Simulation summary

HSE06 predicts that cubic RaB$_6$ (space group Pm-3m, #221) has a theoretical least direct gap of 0.69 eV and a theoretical band gap with spin-orbit coupling of 0.69 eV. r2SCAN predicts that rhombohedral La$_2$OS (space group R-3m, #166) has a formation energy of -2.69 eV/atom. r2SCAN gives the orthorhombic inverse perovskite Ca$_3$SiO (001) surface (space group Pnma, #62) a surface energy of 0.84 J/m2. r2SCAN predicts that cubic ScNi$_4$Ge (space group F-43m, #216) has a volume of 12.6 Å³/atom. r2SCAN gives trigonal magnesium diarsenate (space group P-3, #147) a net magnetic moment of 0.00 μB/atom. HSEsol gives tetragonal KLiS (space group P4/nmm, #129) a theoretical band gap of 4.19 eV. r2SCAN predicts that the NdCu₂O₄ (21-1) surface (space group C2/c) (on: anion) has an adsorption energy of H on an anion of -1.99 eV. r2SCAN+rVV10 with independent particles and G0W0's gap, at long wavelengths gives orthorhombic Zn$_2$Pd$_2$W$_3$MoS$_{16}$ (space group Cmm2, #35) (gap: G0W0, wavelength: 589, thickness: 500) a long-wave refractive index by independent particles of 2.40 and a long-wave birefringence by independent particles of 0.375. r2SCAN+rVV10 gives monoclinic CsTlTe$_2$ (space group C2/c, #15) a mean surface energy of the equilibrium shape of 0.27 J/m², a share of the equilibrium shape on its main form of face of 26 %, a flatness of the equilibrium shape of 1.28, an elongation of the equilibrium shape of 1.03, a sphericity of the equilibrium shape of 0.93 and a formation energy of a 5 nm particle of -0.583 eV per atom. r2SCAN predicts that Y4AlSe3 (space group Pm-3m) has a formation energy of -1.64 eV/atom. HSEsol predicts that tetragonal SrSiP$_2$ (space group I-42d, #122) has a volume of 22.3 Å³/atom. r2SCAN+D4 gives monoclinic Bi$_3$MoO$_6$Cl$_3$ (space group P2$_1$/m, #11) a volume of 17.3 Å³/atom. r2SCAN+U gives cubic Ba$_4$Cu$_3$ScO$_9$ (space group Pm-3n, #223) a formation energy of -2.31 eV/atom. PET-MAD, on structures that it relaxed and DFT didn't gives the (231) surface of Mn5Al8 (space group I4/m) (remark: on (231), O next to Al, H to Mn) an energy of H2O's fragments side by side by a learned potential, which relaxed the structures of -0.93 eV. r2SCAN gives rhombohedral KLa$_{12}$BiSn$_2$O$_{24}$ (space group R3, #146) a net magnetic moment of 0.00 μB/atom. a learned potential (on structures that it relaxed and DFT didn't) gives rhombohedral Ca$_4$La$_3$CoMn$_7$O$_{24}$ (space group R3, #146) (ion: O, by: vacancy, directions: 3) a migration barrier for O by vacancies in all three directions, by a learned potential of 0.86 eV. r2SCAN gives the hexagonal ScAl$_3$C$_3$ (10-10) surface (space group P6$_3$/mmc, #194) a surface energy of 2.06 J/m2. In the lab, LaSn3 (Pm-3m) shows a formation enthalpy of -60.25 kcal/mol, or -0.6532 eV/atom (AuCu3 type, 298 K, DTA). r2SCAN gives L12 lanthanum tristannide a formation energy of -0.55 eV/atom. r2SCAN gives dilute-limit Cu incorporation in cubic Hf$_3$Os$_4$Ga (space group Im-3m, #229) a heat of solution of Cu of 0.64 eV, a heat of solution of Cu at saturation of 0.64 eV, a change of volume by one atom of Cu of -0.1 Å³ and an excess of the heat at saturation over that from the element of 0.00 eV. r2SCAN predicts that H at an interstitial site ($\mathrm{H_{i}}$) in tetragonal BeGa$_2$SnP$_4$ (space group I-4, #82) has a binding energy of one added H atom of -1.74 eV, a volume that one added H atom takes up of 5.7 Å³ and a change of the cell's net moment with one H atom added of 1 μB. r2SCAN+rVV10 predicts that stannite Ag$_2$ZnGeSe$_4$ has a shear modulus of 16 GPa and a Young's modulus of 44 GPa. r2SCAN predicts that CaNi4In (space group F-43m) has a formation energy of -0.17 eV/atom. r2SCAN gives monoclinic YZr$_2$VO$_8$ (space group P2/c, #13) a volume of 11.7 Å³/atom. r2SCAN gives triclinic TlBiMoO$_5$ (space group P-1, #2) a density of 6.62 g/cm³, an energy above competing phases of 91 meV/atom and a cohesive energy of 4.65 eV/atom. HSE06+D3 gives LiAs4S6I (space group P-31m) a theoretical band gap of 2.38 eV. r2SCAN+rVV10 gives Ba5Ge2N6 (space group C2/c) a bulk modulus of 72 GPa. r2SCAN predicts that Ba2Sc8Mg3Ir5 (space group I4/mmm) has a formation energy of -0.60 eV/atom. r2SCAN predicts that the monoclinic Ge$_3$Se$_4$ (100) surface (space group C2/m, #12) has a surface energy of 0.11 J/m2. r2SCAN gives monoclinic Li$_4$CaW$_3$O$_{12}$ (space group P2/c, #13) a volume of 11.0 Å³/atom. r2SCAN+rVV10 predicts that trigonal MnSb$_{10}$Te$_7$ (space group P-3m1, #164) has a formation energy of -0.12 eV/atom. r2SCAN+rVV10 predicts that hexagonal NaSr$_2$YCu$_2$Zn$_2$ (space group P-6m2, #187) has a bulk modulus of 22 GPa. r2SCAN predicts that monoclinic Ba$_2$HgTeO$_6$ (space group C2/m, #12) has a density of 7.55 g/cm³, an energy above competing phases of -12 meV/atom and a cohesive energy of 4.32 eV/atom.